PBEsol gives hexagonal tungsten trioxide (space group P6/mmm, hexagonal) (at 3 GPa) (remark: doubtful) a hole mass (harmonic mean over directions) of 1.841 m_e.
LDA predicts that cubic boron arsenide (BAs) (space group F-43m, cubic) (on the lattice of BP) has a hole mass (harmonic mean over directions) of 0.232 m_e.
r²SCAN gives BrCl2CsPb perovskite (space group P4/mmm, tetragonal) (-3% biaxial strain in the (100) plane) a hole mass (harmonic mean over directions) of 0.168 m_e, an energy relative to the unstrained cell of 15.15 meV/atom and a mean in-plane stress, positive in tension of -2.171 GPa.
PBE predicts that monoclinic ordered Sc0.5Al0.5N (space group C2/m, monoclinic) (-0.8% biaxial strain in the (010) plane) has a hole mass (harmonic mean over directions) of 0.427 m_e, an energy relative to the unstrained cell of 2.281 meV/atom and a mean in-plane stress, positive in tension of -4.206 GPa.
PBE gives trigonal Ba3O9TiZr2 (space group P-3m1, trigonal) (remark: doubtful) a hole mass (harmonic mean over directions) of 1.264 m_e.
PBEsol predicts that trigonal ordered Cd0.8Hg0.2S (space group P3m1, trigonal) (-1.6% uniaxial strain along [0001]) has a hole mass (harmonic mean over directions) of 0.258 m_e, an energy relative to the unstrained cell of 1.408 meV/atom and a uniaxial stress, positive in tension of -1.008 GPa.
r²SCAN predicts that geikielite (MgTiO3) (space group R-3) (remark: doubtful) has a hole mass (harmonic mean over directions) of 2.285 m_e.
LDA predicts that Zn3SSe2 (space group P3m1) (+1% uniaxial strain along [1-100]) has a hole mass (harmonic mean over directions) of 0.245 m_e, an energy relative to the unstrained cell of 0.587 meV/atom and a uniaxial stress, positive in tension of 0.910 GPa.
PBEsol predicts that tetragonal I6PbRb2Sn (space group P4/mmm, tetragonal) has a hole mass (harmonic mean over directions) of 0.058 m_e.
PBEsol gives Ta2O5 (space group Pmmn) (-0.5% biaxial strain in the (100) plane) a hole mass (harmonic mean over directions) of 2.132 m_e, an energy relative to the unstrained cell of 1.118 meV/atom and a mean in-plane stress, positive in tension of -2.439 GPa.
LAK gives tetragonal ordered Hf0.75Zr0.25Se2 (space group P-4m2, tetragonal) (remark: doubtful) a hole mass (harmonic mean over directions) of 0.330 m_e.
PBEsol gives monoclinic O5SnW (space group Pm, monoclinic) (-0.75% biaxial strain in the (001) plane) (remark: doubtful) a hole mass (harmonic mean over directions) of 2.101 m_e.